Calculated properties

Pd6SiGe2 (P-6) / DFT-r2SCAN (remark: doubtful: it includes the strain energy of another functional's geometry) / mixing energy relative to Pd2Ge and Pd2Si in the P-62m structure 4.816 meV/atom